With HSE06//r2SCAN+rVV10, we obtain for β-Si3N4(0001) with 6.0 × 10¹⁴ F/cm² and 6.0 × 10¹⁴ NH/cm², after taking up 4.0 × 10¹⁴ HF/cm² (cell area 1.50 nm²) (remark: a rebuilt layer, which a real surface needn't reach) a change in the vacuum level from the unmodified surface, with potentials aligned deep in the slab of -0.29 eV.
Calculations on initially bare InP(110), after adsorbing 24.5 O per nm² (1.47 nm² cell) with RPBE//r2SCAN+rVV10 (remark: a rebuilt layer, which a real surface needn't reach; r2SCAN+rVV10 missed its lab check on level shifts) yield a change in the vacuum level from the unmodified surface, with potentials aligned deep in the slab of 1.59 eV.
With r2SCAN+rVV10, we obtain for Si0.5Ge0.5(100)-(2×1), with one H on each dimer atom, after adsorbing 6.5 O per nm² (1.23 nm² cell) (remark: a rebuilt layer, which a real surface needn't reach; one random arrangement of the alloy; this method missed its lab check on level shifts) a change in the vacuum level from the unmodified surface, with potentials aligned deep in the slab of 0.15 eV.
With HSE06//r2SCAN+rVV10, we obtain for rearranged fluorinated wurtzite ZnO(10-10) with surface F, after 0.7 O/nm² are each replaced by 2 F (cell area 1.34 nm²) a change in the vacuum level from the unmodified surface, with potentials aligned deep in the slab of 0.01 eV.
With RPBE//r2SCAN+rVV10, we obtain for AlN(10-10) whose top Al and N atoms carry one OH and one H respectively, after adsorbing 6.5 HCl per nm² (cell area 0.93 nm²) (remark: a rebuilt layer, which a real surface needn't reach; the starting surface has a lower form) a change in the vacuum level from the unmodified surface, with potentials aligned deep in the slab of -0.80 eV.
Calculations on 4H-SiC(000-1) with one H per top C atom, after an uptake of 6.1 HCl nm⁻² (cell area 0.98 nm²) with RPBE//r2SCAN+rVV10 (remark: a rebuilt layer, which a real surface needn't reach; on the hexagonally stacked one of this polytype's two terraces; r2SCAN+rVV10 missed its lab check on level shifts) yield a change in the vacuum level from the unmodified surface, with potentials aligned deep in the slab of 1.42 eV.
With rev-vdW-DF2//r2SCAN+rVV10, we obtain for α-quartz SiO2(10-10) with 7.6 vicinal silanols per nm², after replacing 5.3 OH per nm² by F (1.31 nm² cell) a change in the vacuum level from the unmodified surface, with potentials aligned deep in the slab of 0.43 eV.
With r2SCAN+rVV10, we obtain for initially bare Si(111), with adatoms and rest atoms (2×2), after adsorbing 19.5 F per nm² (1.53 nm² cell) (remark: a rebuilt layer, which a real surface needn't reach; this method missed its lab check on level shifts) a change in the vacuum level from the unmodified surface, with potentials aligned deep in the slab of 1.22 eV.